[r2SCAN+rVV10] TiSb2 (I4/mcm), (112) surface: work function φ = 4.51 eV
[r2SCAN] (120)-oriented Pd2Ni5 surface (Ibam): work function φ = 4.67 eV
[r2SCAN] (110)-oriented Pt8U surface (I4/mmm): work function φ = 5.31 eV
[r2SCAN] Y3Sc2Ge3 (P63/mcm), (0001) surface: work function φ = 2.76 eV
[r2SCAN] HoPdAs (Pnma), (101) surface: work function φ = 3.12 eV
[PBEsol] (110)-oriented L12 Ni3Ge surface, nonmagnetic calculation: work function φ = 4.77 eV
[r2SCAN] Lu2Ir5B4 (Fmmm), (010) surface: work function φ = 3.80 eV
[r2SCAN] (131)-oriented Ni5Si surface (Cmmm): work function φ = 4.99 eV
[r2SCAN] (01-18)-oriented Ti3ZrN4 surface (R-3m): work function φ = 2.57 eV
[r2SCAN] (130)-oriented Ni7Ca2P4 surface (Pmn21), nonmagnetic calculation: work function φ = 4.04 eV
[r2SCAN] TiW7 (P4/mmm), (113) surface: work function φ = 4.42 eV
[r2SCAN] MgPtAl2 (Cmcm), (112) surface: work function φ = 4.20 eV
[r2SCAN] (101)-oriented Ru2TiHf surface (P4/mmm): work function φ = 3.85 eV
[r2SCAN] (03-1)-oriented Nb5Ta2Ti4 surface (P-1): work function φ = 4.45 eV
[r2SCAN] (0001)-oriented InRb surface (R-3m): work function φ = 1.63 eV
[r2SCAN] (100)-oriented PbPd2BaAs surface (P4/nmm): work function φ = 3.56 eV
[r2SCAN] (30-31)-oriented CaCu5-type Cu5Y surface: work function φ = 3.85 eV
[r2SCAN] (102)-oriented AlNiTa4 surface (P4/mcc), nonmagnetic calculation: work function φ = 4.10 eV
[r2SCAN] (212)-oriented alpha-diniobium carbide surface (Pnma): work function φ = 3.64 eV
[r2SCAN] (0001)-oriented Zr6O2N surface (P-31m): work function φ = 3.99 eV
[r2SCAN] (110)-oriented Ir2HfMg surface (Fm-3m): work function φ = 4.44 eV
[r2SCAN] (012)-oriented Ni2MgLa surface (Pnma), nonmagnetic calculation: work function φ = 2.60 eV
[r2SCAN] (10-11)-oriented strontium digallide surface (P6/mmm): work function φ = 3.37 eV
[r2SCAN+rVV10] (331)-oriented OsGd2 surface (Fm-3m): work function φ = 3.05 eV